Computed values

Within r2SCAN, the neutral carbon vacancy in antiperovskite Y3SnC (C-rich) is found to have an unrelaxed defect formation energy of 2.47 eV.
Within r2SCAN, a neutral La vacancy in LaRhSi2 (Cmcm) (La-rich) is found to have an unrelaxed defect formation energy of 5.04 eV and a net magnetic moment change Δμ of 0.0 μ_B.
The neutral zinc vacancy in Ca2LaZn4Si4 (No. 71) (site 4j at 0.5 0 0.25, Zn-rich) was studied in r2SCAN, where its unrelaxed defect formation energy equals 1.13 eV.
The neutral niobium vacancy in Nb5B6 (No. 65) (site 2a at 0 0 0, Nb-rich) was studied in r2SCAN, where its unrelaxed defect formation energy equals 3.61 eV and its net magnetic moment change Δμ equals 0.0 μ_B.
Within r2SCAN, a neutral Al vacancy in SrAl4O7 (C2/c) (site 8f at 0.12 0.44 0.77, Al-rich) is found to have an unrelaxed defect formation energy of 14.05 eV and a net magnetic moment change Δμ of 1 μ_B.
Within r2SCAN, the neutral germanium vacancy in NdCu2Ge2 (No. 139) (Ge-rich) is found to have an unrelaxed defect formation energy of 2.39 eV and a net magnetic moment change without the 4f contribution of 0.0 μ_B.
The neutral chlorine vacancy in Sm3Si2O6Cl5 (No. 12) (site 8j at 0.11 0.21 0.42, Cl-rich) was studied in r2SCAN, where its unrelaxed defect formation energy equals 4.79 eV and its net magnetic moment change without the 4f contribution equals 1 μ_B.
The neutral strontium vacancy in SrPdP (No. 194) (Sr-rich) was studied in r2SCAN, where its unrelaxed defect formation energy equals 4.69 eV and its net magnetic moment change Δμ equals 0.0 μ_B.